When a two-dimensional (2D) nanosheet of BiScSb2Se2Te4 is calculated with DFT (LDA) (remark: doubtful: it includes the strain energy of another functional's geometry), the mixing energy relative to isostructural BiSb3Se2Te4 and BiSc3Se2Te4 sheets is -3.364 meV/atom.
We ran DFT-r2SCAN on monoclinic ordered Cd0.5Hg0.5Te in Cm, no. 8 and found that its average distance from Cd to its 4 nearest neighbors is 2.841 Å.
We ran PET-OMat-S+D3(BJ) (machine-learned potential) on a two-dimensional (2D) nanosheet of monoclinic ordered Sb2Se1.5Te1.5 in C2/m, no. 12 (1 layer) and found that its formation energy per atom is -0.1 eV per atom.
We ran HSE06@PBE on a (11-20)-oriented surface of 2H-gallium phosphide (5.8 Å film) and found that its electron affinity is 4.3 eV. In the lab, GaP (F-43m) shows an electron affinity of 4 eV (300 K).
When W2Se3Te in P21/m is calculated with PBE+D3(BJ), the electron effective mass is 0.54 m0.
When Cs2SnF6 in P-3m1 is calculated with DFT-PBEsol, the V/N is 19 A^3/atom.
We ran DFT-PBE on monoclinic Sc5InN6 in C2/m, no. 12 and found that its formation energy per atom is -1.5 eV per atom.
We ran DFT-PBE on a (110)-oriented surface of tetragonal ordered Mg0.8Cd0.2Ag in P4/mmm, no. 123 (9.5 Å film) and found that its work function φ is 4.1 eV.
When a (001)-oriented surface of monoclinic Hf3S4 in C2/m, no. 12 (11.2 Å film) is calculated with DFT-PBEsol, the average distance from each atom to its closest neighbor is 2.515 Å, the slab thickness between the outermost nuclei is 8.854 Å and the shortest nearest-neighbor distance is 2.458 Å.
When a (11-20)-oriented surface of anti-CdI2-type dititanium oxide (7.4 Å film) is calculated with DFT-PBEsol, the average distance from each atom to its closest neighbor is 2.006 Å, the slab thickness between the outermost nuclei is 5.736 Å and the shortest nearest-neighbor distance is 1.938 Å.
We ran optB88-vdW on 3C-aluminum nitride and found that its vL (polycrystal) is 10.59 km s⁻¹, its polycrystalline shear wave velocity is 6.221 km s⁻¹ and its ΘD (elastic) is 930.0 K. Measurements on AlN (P63mc) find a longitudinal speed of sound of 10500 m/s (ceramic). Measurements on AlN (wurtzite, P63mc) find a transverse speed of sound of 6333 m/s and a Debye temperature of 1150 K.
When a two-dimensional (2D) nanosheet of trigonal ordered AlSe0.5S0.5 in P-3m1, no. 164 (2 layers) is calculated with HSE06@PBE, the electron affinity is 3.9 eV.
When a sheet of 4H-SnS2 in P63mc (2 layers) is calculated with DFT (LDA), the electron effective mass is 0.35 m0.
We ran HSEsol on rhombohedral GeBiSbTe4 in R3m, no. 160 and found that its calculated band gap Eg is 0.6 eV. As measured, GeBiSbTe4 (trigonal, R-3m) has a band gap of 0.2 eV.
When orthorhombic Ag6SiSb in Pmm2, no. 25 is calculated with PET-MAD-S 1.6 (machine-learned potential), the V/N is 18 A^3/atom.
We ran PBE+D3(BJ) on zincblende indium antimonide and found that its bulk modulus B is 44 GPa. In the lab, it shows a bulk modulus of 47.4 GPa (zincblende).
We ran SevenNet-0 (machine-learned potential) on Sn2GeSiO8 in Pm and found that its formation energy per atom is -1.8 eV per atom.
When monoclinic Ni3In2Bi2 in C2/m, no. 12 is calculated with MACE-MPA-0 (machine-learned potential) (remark: without LO-TO splitting), the top zone-centre optical mode is 178 cm-1.
When Vac_Y× (site 2 of 2) in monoclinic Y2Sc2InN5 in Cm, no. 8 (30-atom cell, from the pure elements) is calculated with SCAN (remark: doubtful: it includes the strain energy of another functional's geometry), the E_f is 9.4 eV.
When L12-ordered CuPt3 is calculated with MACE-MPA-0 (machine-learned potential), the shear modulus (VRH average) is 75.41 GPa, the aggregate Young's modulus Y (VRH) is 202.9 GPa, the mixing energy relative to Cu and Pt in the Fm-3m structure is -103.6 meV/atom, the Poisson's ratio νH in the Hill approximation is 0.346, the vL (polycrystal) is 4.176 km s⁻¹ and the polycrystalline shear wave velocity is 2.029 km s⁻¹.
When a (11-20)-oriented surface of wurtzite gallium antimonide in P6_3mc, no. 186 (8.5 Å film) is calculated with SevenNet-0 (machine-learned potential), the surface energy per unit area is 0.3 J/m².
When the (11-20) surface of CuInSSe in R3m (8.0 Å film) is calculated with DFT-HSE06, the electron affinity is 4.2 eV.
When monoclinic InGa5Al2P6Sb2 in Pm, no. 6 is calculated with DFT-PBEsol, the density ρ is 4.316 g/cc, the average distance from each atom to its closest neighbor is 2.408 Å, the lattice parameter along the a axis is 6.906 Å, the lattice constant b is 4.001 Å, the lattice constant c is 13.38 Å and the angle β between the conventional lattice vectors a and c is 99.95 deg.
When cubic Zn4TiSiO8 in F-43m, no. 216 is calculated with DFT-PBEsol, the calculated band gap Eg is 2.5 eV.